tetragonal Fe2TiSn in P4/mmm
functional: r2SCAN
Fe 3d partial density of states at the Fermi level per eV per Fe atom: 0.49
Ti 3d partial density of states at the Fermi level per eV per Ti atom: 0.75
Sn 5s partial density of states at the Fermi level per eV per Sn atom: 0.019
Sn 5p partial density of states at the Fermi level per eV per Sn atom: 0.22

hexagonal LaCu6Ga4 in P-6m2
functional: r2SCAN
principal component of the electric field gradient at the lanthanum site: -3.94 ×10²¹ V/m²
η of the EFG at La: 0.00
La quadrupolar coupling constant CQ (absolute value): 19.6 MHz
highest pure quadrupole resonance frequency of lanthanum: 4.21 MHz

hexagonal BaTe in P63/mmc
functional: r2SCAN+rVV10
calculated energy band gap: 2.05 eV

triclinic C9H8N2O7S in P-1
functional: r2SCAN+rVV10
ΔE(VB1–VB2): 0.10 eV